## alpha-GaN, Ga-site Li adjacent to Ga-site Zn (Li_Ga–Zn_Ga), net spin 2 μB at charge +1 and 1 μB at charge 0
DD-r2SCAN results
remark: such values missed their lab check
relaxation energy (charge +1, from the geometry of charge 0): 0.88 eV
Huang Rhys factor (charge +1, from the geometry of charge 0): 21
effective phonon energy (charge +1, along the +1/0 configuration coordinate): 39 meV
relaxation energy (charge 0, from the geometry of charge +1): 1.04 eV
Huang Rhys factor (charge 0, from the geometry of charge +1): 22
effective phonon energy (charge 0, along the +1/0 configuration coordinate): 43 meV

## α-Al₂O₃, Al-site Hf adjacent to H in an interstitial position (Hf_Al–Hᵢ), net spin 0 μB at charge +2 and 1 μB at charge +1, in a metastable form at charge +2
HISS results
remark: one charge is never the lowest (negative U); the pair isn't bound at some charges; such values missed their lab check
relaxation energy (charge +2, from the geometry of charge +1): 5.19 eV
relaxation energy (charge +1, from the geometry of charge +2): 2.19 eV

## quartz (SiO₂) in P3₂21, Si-site Tc (Tc_Si), net spin 4 μB at charge -1 and 3 μB at charge -2
DD-r2SCAN results
remark: such values missed their lab check
relaxation energy (charge -1, from the geometry of charge -2): 1.08 eV
Huang Rhys factor (charge -1, from the geometry of charge -2): 35
effective phonon energy (charge -1, along the -1/-2 configuration coordinate): 23 meV
relaxation energy (charge -2, from the geometry of charge -1): 1.14 eV
Huang Rhys factor (charge -2, from the geometry of charge -1): 34
effective phonon energy (charge -2, along the -1/-2 configuration coordinate): 26 meV